* trigonal Mn2BiCl (P3m1): DFT (PBE) maximum atom-resolved spin moment 4.102 μ_B
* monoclinic Ru3RhCo2Al6 (Cm), (001)-plane biaxial strain: -1.2%: DFT (PBEsol) longest Co bond length in the first coordination shell 2.534 Å, strain component in the direction normal to (001) 0.788 %
* tetragonal Ba2SnZrO6 (P4/mmm): DFT (PBEsol) (remark: doubtful) reciprocal of the direction-averaged inverse hole effective mass 1.334 mₑ
* orthorhombic ordered W0.5Mo0.5 (Cmmm), (100)-plane biaxial strain: +1%: r2SCAN meta-GGA calculated electronic band gap 0.00 eV
* GaAs: GW (G₀W₀@LDA) calculated electronic band gap 1.21 eV; vs expt.: band gap = 1.42 eV (sphalerite, 298 K)
* orthorhombic Ni3Fe (Pmmn): DFT (PBE) net magnetic moment μ 1.14 Bohr magnetons per atom; vs expt.: Fe0.25Ni0.75 (Pm-3m): saturation moment per atom = 1.22 μB (single crystal, 300 K, atomically ordered, volume magnetization)
* orthorhombic MnCu3 (Cmmm), uniaxially strained by -0.75% along [010]: DFT (PBEsol) (remark: not the ground state) electronic DOS in a window of about ±0.2 eV centered on the Fermi energy 0.469 states/eV per atom, mean magnitude of the group velocity on the Fermi surface 4.301 10⁵ m/s, electron spin polarization in an energy window around EF -30.57 %, maximum atom-resolved spin moment 3.168 μ_B, ΔE vs. the undeformed cell 0.188 meV per atom, uniaxial stress (tension positive) -0.569 GPa
* monoclinic InGaS3 (C2/m), (001)-plane biaxial strain: +0.5%: r2SCAN meta-GGA (remark: doubtful) reciprocal of the direction-averaged inverse hole effective mass 1.017 mₑ
* FeCo3 (Pm-3m): EAM (force field) Voigt–Reuss–Hill shear modulus 50.41 GPa, Hill Young's modulus EH 136.9 GPa, elastic modulus C11 184.7 GPa, elastic modulus C12 149.0 GPa, elastic modulus C44 97.74 GPa, ν_VRH 0.358
* trigonal Sb4Al2N3As3 (P3m1), same cell size and shape as In4Al2N3As3: DFT (PBEsol) average nearest-neighbour interatomic distance 2.276 Å, Sb-site bond distance averaged over the first neighbor shell 2.460 Å
* ZrTiO4 (Pmn21): r2SCAN meta-GGA mean atomic volume 18.9 Å³ per atom
* TiPdPt2Si3Ge (Pm), -0.75% uniaxial strain along [001]: PET-OMat-S (machine-learned potential) mean atomic volume 15.8 Å³ per atom
* rhombohedral GeSiCSn (R3m), (10-10)-plane biaxial strain: -2.4%: DFT (PBE) strain component in the direction normal to (10-10) 2.425 %
* cubic GeSnO3 (Pm-3m): PET-OMAD-S (machine-learned potential) isotropic aggregate VP 6.480 km s⁻¹, transverse sound velocity vt of the polycrystalline aggregate 3.336 km s⁻¹, Debye temperature from elastic constants 474.4 K
* tetragonal GaAl2As3 (I-4m2), (001)-plane biaxial strain: -2%: HSE06@PBE calculated direct gap Eg,dir 1.955 eV
* orthorhombic ordered Cd0.5Zn0.5Se0.5Te0.5 (Pmm2): DFT (PBE) reciprocal of the direction-averaged inverse hole effective mass 0.138 mₑ